r2SCAN predicts that Mn₂Hf₃S₈ (space group C2/m) has a hole effective mass along the b axis of 0.74 m_0, a valence-band hole effective mass at an angle of 6° to the reciprocal axis c* of 5.8 m_0 and an effective mass of holes at 6° to the a-axis of 9.1 m_0.
r²SCAN+rVV10 predicts that ordered Cs₁.₅Rb₀.₅Te (space group P4̄m2) has an ab-plane hole mass of 3.9 m_0 and an effective hole mass along the crystallographic c axis of 2.2 m_0.
r2SCAN predicts that Rb₃(B₁₂H₁₂)Br (space group R3̄m) has an ab-plane hole mass of 3.2 m_0 and an effective hole mass along the crystallographic c axis of 4.3 m_0.
r²SCAN+rVV10 gives K₂CdGeTe₄ (space group I4̄2m) an ab-plane hole mass of 0.63 m_0 and an effective hole mass along the crystallographic c axis of 1.0 m_0.
r²SCAN+rVV10 predicts that Ba₄Bi₂S (space group C2/m) has a hole effective mass at 15° from the normal to the bc plane of 0.18 m_0, a hole effective mass along the b axis of 0.85 m_0 and a hole effective mass at 15° from the c axis of 5.0 m_0.
r²SCAN+rVV10 predicts that TlCdIBr₂ (space group P2₁/m) has an effective hole mass along the crystallographic c axis of 0.49 m_0, a hole effective mass along the b axis of 2.0 m_0 and a mh* (⊥ bc plane) of 14 m_0.
r2SCAN gives Ce2PdS4 (space group Fdd2) a mh* (∥ a) of 3.0 m_0, an effective hole mass along the crystallographic c axis of 3.9 m_0 and a hole effective mass along the b axis of 3.9 m_0.
r²SCAN+rVV10 gives C₆H₉N₁₅O₄ (space group P1̄) a mh* (∥ a) of 2.2 m_0.
r2SCAN predicts that Li₂SiO₃ (space group Cmc2₁) has an effective hole mass along the crystallographic c axis of 2.2 m_0, a mh* (∥ a) of 2.7 m_0 and a hole effective mass along the b axis of 3.7 m_0.
r²SCAN+rVV10 predicts that CsRbSnTe₃ (space group P1̄) has an effective mass of holes at 12° to the a-axis of 0.44 m_0, a hole effective mass at 11° from the c axis of 4.5 m_0 and an effective mass of holes at 9° to the ac-plane normal of 14 m_0.
r²SCAN+rVV10 predicts that C₈H₅Br₃FNO (space group P1̄) has a hole effective mass along a direction 10° from [11̄0] of 3.7 m_0, a hole effective mass at 16° from the c axis of 15 m_0 and an effective mass of holes at 26° to the a-axis of 24 m_0.
r²SCAN+rVV10 gives C18H12O6Si (space group P-1) a hole effective mass along a direction 19° from [11̄1̄] of 4.2 m_0, a hole effective mass along a direction 16° from [111] of 15 m_0 and a hole effective mass along a direction 14° from [011̄] of 35 m_0.
r²SCAN+rVV10 predicts that C₁₆H₁₆N₆O₈ (space group C2) has a mh* (∥ a) of 1.7 m_0 and a hole effective mass along the b axis of 2.4 m_0.
r²SCAN+rVV10 gives Tl₃Er₂ScTe₆ (space group C2/m) a hole effective mass mh* normal to the (001) plane of 0.14 m_0, a mh* (∥ a) of 0.28 m_0 and a hole effective mass along the b axis of 0.28 m_0.
r²SCAN+rVV10 gives K₂Tl₃Br₅ (space group C2/m) an effective mass of holes at 6° to the a-axis of 1.2 m_0, a valence-band hole effective mass at an angle of 6° to the reciprocal axis c* of 2.9 m_0 and a hole effective mass along the b axis of 4.1 m_0.
r2SCAN gives Ba₂Ti₃O₈ (space group C2/m) a hole effective mass at 29° from the normal to the bc plane of 1.2 m_0, a hole effective mass at 29° from the c axis of 4.1 m_0 and a hole effective mass along the b axis of 4.9 m_0.
r2SCAN predicts that BaRh(BO₃)₂ (space group R3̄) has an ab-plane hole mass of 2.9 m_0 and an effective hole mass along the crystallographic c axis of 5.1 m_0.
r2SCAN predicts that RhSi₂O(PO₄)₃ (space group P321) has an effective hole mass along the crystallographic c axis of 2.0 m_0.
r²SCAN+U+rVV10 predicts that Ag₂MnSnCl₆ (space group R3̄) has an ab-plane hole mass of 3.8 m_0 and an effective hole mass along the crystallographic c axis of 2.7 m_0.
r²SCAN+rVV10 predicts that CuS2Cl6 (space group P-1) has a hole effective mass along a direction 2° from [111] of 1.7 m_0, a hole effective mass along a direction 22° from [111̄] of 12 m_0 and a hole effective mass along a direction 26° from [11̄0] of 18 m_0.
r²SCAN+U+rVV10 predicts that FeSb₂F₁₂ (space group P1̄) has a mh* (∥ a) of 14 m_0.
r²SCAN+U gives Li₃CrV₄O₈ (space group C2/m) a valence-band hole effective mass at an angle of 21° to the reciprocal axis c* of 0.57 m_0, a hole effective mass along the b axis of 1.4 m_0 and a hole effective mass along [101̄] of 4.7 m_0.
r²SCAN+rVV10 gives C7H15BF3N3O3S (space group P-1) a hole effective mass along a direction 9° from [11̄1̄] of 9.2 m_0, a hole effective mass along a direction 10° from [101] of 26 m_0 and a hole effective mass along a direction 16° from [110] of 39 m_0.
r2SCAN gives MgScRhO4 (space group Imma) a hole effective mass along the b axis of 1.5 m_0, an effective hole mass along the crystallographic c axis of 1.9 m_0 and a mh* (∥ a) of 2.6 m_0.